Computed values

EtOH adsorbed on α-cristobalite SiO2(101) with 4.9 F per nm², molecular adsorption, coverage 0.61 nm⁻² by RPA@PBEsol//r2SCAN+rVV10 (remark: not checked against measurements) => adsorption energy (negative if bound) -0.35 eV
iPrCpH adsorbed on hydroxylated α-Al2O3(0001), with 15.3 bridging OH per nm², molecular adsorption, coverage 0.73 nm⁻² by r2SCAN+rVV10 (remark: not checked against measurements) => adsorption energy (negative if bound) -0.79 eV
AlMe3 adsorbed on bare monoclinic HfO2(001), molecular adsorption, coverage 0.95 nm⁻² by RPA+rSE@PBEsol//r2SCAN+rVV10 (remark: not checked against measurements; counts from the monomer, though the vapour can be largely dimers; the surface is metastable, as it has a lower form; at best metastable, as a reacted form is lower in r2SCAN+rVV10) => adsorption energy (negative if bound) -2.28 eV
MoCl4 adsorbed on Mo(110) precovered with 3.6 C2H5 per nm², 1.12 nm² cell by RPBE//rev-vdW-DF2 (remark: the same calculation in rev-vdW-DF2 missed its lab check on clean surfaces; it may split as it lands) => adsorption energy E_ads (negative = bound) -2.01 eV